Calculated properties

compound	case	functional	remark	result
Si(100)-(2×1), with one Cl on each dimer atom	reaction Cl* + Hf(MeCp)2Me(OMe) → Me* + Hf(MeCp)2Cl(OMe) (Hf(MeCp)2Me(OMe) = methoxo(methyl)bis(methylcyclopentadienyl)hafnium), 1.18 nm² cell, gas at 10 Pa	transition-state theory on HSE06-D3(BJ)//r2SCAN+rVV10	r2SCAN+rVV10 missed its lab check on sticking probabilities; a lower path may exist; the saddle covers only part of the step	base-10 logarithm of the per-site net rate in s⁻¹ at 150 °C, assuming no competing reactions -4.0; base-10 logarithm of the per-site net rate in s⁻¹ at 250 °C, assuming no competing reactions -3.8; base-10 logarithm of the per-site net rate in s⁻¹ at 350 °C, assuming no competing reactions -3.6; base-10 logarithm of the per-site net rate in s⁻¹ at 450 °C, assuming no competing reactions -3.5
bare copper(111)	reaction C3H7O* → C3H6O + H* at a full inhibitor layer of isopropanol (bound by iPrOH → C3H7O* + ½ H2; 3.4 per nm²), 1.48 nm² supercell	transition-state theory on rev-vdW-DF2//r2SCAN+rVV10	r2SCAN+rVV10 missed its lab check on layers' densities and losses	base-10 logarithm of the per-site net rate in s⁻¹ at 150 °C, assuming no competing reactions 2.4; base-10 logarithm of the per-site net rate in s⁻¹ at 250 °C, assuming no competing reactions 4.5; base-10 logarithm of the per-site net rate in s⁻¹ at 350 °C, assuming no competing reactions 6.0; base-10 logarithm of the per-site net rate in s⁻¹ at 450 °C, assuming no competing reactions 7.1
uncovered cubic TaN(100) in a distorted form	reaction [C2H5O]* + Hf(NMe2)4 → NMe2* + [C2H5O]Hf(NMe2)3 (Hf(NMe2)4 = tetrakis(dimethylamido)hafnium) at a full inhibitor layer of ethanol (bound by EtOH → C2H5O* + ½ H2; 7.8 per nm²), less one molecule per cell,, 1.54 nm² surface unit cell, gas-phase pressure of 10 Pa	transition-state theory on optB88-vdW//r2SCAN+rVV10	not checked against measurements; a structure isn't fully relaxed; from a constrained structure, not a true saddle; its electronic state is in doubt; the final products' energy is unknown; the ideal slab's distortion is peculiar to this cell; with estimated vibrations	base-10 logarithm of the per-site net rate in s⁻¹ at 150 °C, assuming no competing reactions -58.9; base-10 logarithm of the per-site net rate in s⁻¹ at 250 °C, assuming no competing reactions -49.3; base-10 logarithm of the per-site net rate in s⁻¹ at 350 °C, assuming no competing reactions -42.8
bare Ru(0001)	reaction [C4H11O3Si]H* + HfCl4 → [C4H11O3Si]HfCl3* + HCl at a full inhibitor layer of butyltrihydroxysilane (bound by Si(nBu)(OH)3 → SiC4H11O3* + ½ H2; 5.1 per nm²), 1.57 nm² cell, gas at 10 Pa	transition-state theory on rev-vdW-DF2//r2SCAN+rVV10	not checked against measurements; with estimated vibrations	base-10 logarithm of the per-site net rate in s⁻¹ at 150 °C, assuming no competing reactions -14.1; base-10 logarithm of the per-site net rate in s⁻¹ at 250 °C, assuming no competing reactions -11.6; base-10 logarithm of the per-site net rate in s⁻¹ at 350 °C, assuming no competing reactions -9.8
bare TiN(100) slab	reaction C5H9O2* → C5H9O* + O* at a full inhibitor layer of pivalic acid (bound by tBuCOOH → C5H9O2* + ½ H2; 3.9 per nm²), 1.78 nm² supercell	transition-state theory on r2SCAN+rVV10	this method missed its lab check on layers' densities and losses; faster ways of decomposing weren't searched; the loss may only thin the layer; the product can fall back, so it assumes a further step that takes 1 s; the products may lie far above their lowest places; with estimated vibrations	base-10 logarithm of the per-site net rate in s⁻¹ at 150 °C, assuming no competing reactions -21.2; base-10 logarithm of the per-site net rate in s⁻¹ at 250 °C, assuming no competing reactions -17.2; base-10 logarithm of the per-site net rate in s⁻¹ at 350 °C, assuming no competing reactions -14.5; base-10 logarithm of the per-site net rate in s⁻¹ at 450 °C, assuming no competing reactions -12.5
bare molybdenum(110)	reaction C8H18O3P* + H2 → OctPO3H2 + H* at a full inhibitor layer of octylphosphonic acid (bound by OctPO3H2 → PC8H18O3* + ½ H2; 5.9 per nm²), 1.54 nm² surface unit cell, gas-phase pressure of 10 Pa	transition-state theory on rev-vdW-DF2//r2SCAN+rVV10	r2SCAN+rVV10 missed its lab check on layers' densities and losses; other bonds change too; the loss may only thin the layer	base-10 logarithm of the per-site net rate in s⁻¹ at 150 °C, assuming no competing reactions -12.0; base-10 logarithm of the per-site net rate in s⁻¹ at 250 °C, assuming no competing reactions -9.2; base-10 logarithm of the per-site net rate in s⁻¹ at 350 °C, assuming no competing reactions -7.2; base-10 logarithm of the per-site net rate in s⁻¹ at 450 °C, assuming no competing reactions -5.8
amorphous HfO₂ with 6.7 OH per 100 Å² of surface	reaction O-[C5H10F3Si]* + Hf(NMe2)4 → O-Hf(NMe2)3* + [C5H10F3Si]NMe2 (Hf(NMe2)4 = tetrakis(dimethylamido)hafnium) at a full inhibitor layer of (dimethylamino)dimethyl(3,3,3-trifluoropropyl)silane (bound by SiMe2(C2H4CF3)(NMe2) + H* → SiC5H10F3* + C2H7N; 1.7 per nm²), 1.19 nm² surface unit cell, gas-phase pressure of 10 Pa	transition-state theory on r2SCAN+rVV10	not checked against measurements; an unconfirmed saddle; one patch of a glass that a learned potential made; other bonds change too; with estimated vibrations	base-10 logarithm of the per-site net rate in s⁻¹ at 150 °C, assuming no competing reactions -16.7; base-10 logarithm of the per-site net rate in s⁻¹ at 250 °C, assuming no competing reactions -15.1; base-10 logarithm of the per-site net rate in s⁻¹ at 350 °C, assuming no competing reactions -14.0
amorphous SiO₂ with 4.1 OH per 100 Å² of surface	reaction Mo(CO)6 → Mo(CO)5* + CO at a full inhibitor layer of (dimethylamino)dimethyl(octyl)silane (bound by SiMe2(nOct)(NMe2) + H* → SiC10H23* + C2H7N; 2.8 per nm²), 1.45 nm² surface unit cell, gas-phase pressure of 10 Pa	transition-state theory on optB88-vdW//r2SCAN+rVV10	not checked against measurements; a higher saddle may lie on the way; an unconfirmed saddle; one patch of a glass that a learned potential made; the separated products may be too high; the slab has a lower form; with estimated vibrations	base-10 logarithm of the per-site net rate in s⁻¹ at 150 °C, assuming no competing reactions -24.5; base-10 logarithm of the per-site net rate in s⁻¹ at 250 °C, assuming no competing reactions -19.9; base-10 logarithm of the per-site net rate in s⁻¹ at 350 °C, assuming no competing reactions -16.7